In5NP4 [Cm, #8], neutral P vacancy (site 3 of 4), 30-atom cell
functional: LDA
remark: doubtful
net spin magnetization integrated over the cell: 0.057 Bohr magnetons
largest on-site spin moment: 0.008 Bohr magnetons

VPd3, slab cut parallel to the (111) plane, about 11 Å thick, with Zn for the outermost Pd
functional: HSE06
magnetic moment per atom: 0.74 Bohr magnetons per atom

Cu9Al2In [Immm]
functional: WC
density of states N(E) averaged over approximately E_F ± 0.4 eV: 0.264 states/eV per atom

SrReO3 [C2/m], V substituting for Re, 1 in 6
functional: r2SCAN
net spin magnetization integrated over the cell: 2 Bohr magnetons
largest on-site spin moment: 0.525 Bohr magnetons

CaF2-type PtAl2, substitutional Si impurity at the Pt site, 1 in 8
functional: r2SCAN
energy of substitution: 2.05 eV

FeNi6 [R-3, #148], (11-20)-oriented surface, 9.8 Å film
functional: PBEsol
magnetic moment per atom: 0.95 Bohr magnetons per atom

SrInN, slab cut parallel to the (100) plane, about 10 Å thick (on the ordered crystal's own axes), with Li for the outermost In
functional: r2SCAN
density of states N(E) averaged over approximately E_F ± 0.2 eV: 0.621 states/eV per atom

NbCo2Cu [Fm-3m, #225]
functional: PET-OMat-S (machine-learned potential)
enthalpy of formation: -0.04 eV atom⁻¹

MgCu4Zn3 [P4/mmm, #123], substitutional Ga impurity at the Zn site (site 3 of 3), 1 in 12
functional: BEEF-vdW
remark: doubtful: it includes the strain energy of another functional's geometry
energy of substitution: 0.00 eV

CdHgSSe [P3m1, #156]
functional: r2SCAN
remark: doubtful: the gap is so narrow that the bands may be inverted
CBM effective mass: 0.04 m_0

Mg2CdY3Au2Ag [Amm2, #38]
functional: HSEsol+SOC
calculated energy gap: 0.00 eV

KAcSeTe [R3m, #160], (11-20)-oriented surface, 4.6 Å film
functional: HSE06
IP: 5.30 eV